DFT results

PBEsol+D3(BJ) gives a 2D form of boron phosphide (BP) an ionization energy of 5.16 eV.
PBE+D3(BJ) predicts that a 2D form of orthorhombic ordered WS₁.₅Se₀.₅ in Pmc2₁, no. 26 (2 layers) (remark: doubtful) has an ionization energy of 5.53 eV.
DFT (PBE) gives TaNbP2 in Pmm2 (remark: doubtful: the average over energy may be far from the value at the Fermi level itself, and can even change the other way) an electronic DOS in a window of about ±0.4 eV centered on the Fermi energy of 0.239 states/eV per atom.
MACE-MPA-0 (machine-learned potential) gives a neutral Mg vacancy (site 1 of 2) in Mg3Zn2O5 in R-3m (40-atom cell, from the pure elements) a formation enthalpy of 5.51 eV.
DFT (r2SCAN) predicts that the (001) surface of tetragonal LaC2 in I4/mmm (9.8 Å film) has an electronic DOS in a window of about ±0.2 eV centered on the Fermi energy of 0.405 states/eV per atom.
DFT (PBEsol) gives a thin film exposing the (010) face of GaAl₂N₃ (about 14 Å thick ({110} on the underlying cubic axes), with Sc for the outermost Al) an electron affinity (EA) of 1.94 eV.
DFT (PBEsol) gives NbW3Ti2C6 in C2/m a ΔE_f of -0.43 eV per atom.
optB88-vdW gives a neutral Ti vacancy (next to 2 C and 4 N) in orthorhombic Ti₂CN in Pmmn, no. 59 (32-atom cell) an electronic DOS in a window of about ±0.4 eV centered on the Fermi energy of 0.225 states/eV per atom.
DFT (PBE) predicts that tetragonal RuCoNi₂Si₈ in P4/mmm, no. 123 has an a-axis length of 5.524 angstrom and a lattice parameter c of 5.379 angstrom.
DFT (PBE) gives AlB2-type manganese diboride an a-axis length of 2.999 angstrom and a lattice parameter c of 2.949 angstrom. When MnB2 (P6/mmm) is measured, a = 3.009, c = 3.039 Å.
PET-MAD-S 1.6 (machine-learned potential) predicts that the (110) orthorhombic TiTaGe₂Si₂ surface in F222, no. 22 (8.4 Å film) has a surface formation energy of 2.27 J/m2.
DFT (PBEsol) predicts that the (101) surface of Ba-122 (Ba122) (3.8 Å film) (remark: doubtful: it includes the strain energy of another functional's geometry) has a surface formation energy of 1.22 J/m2.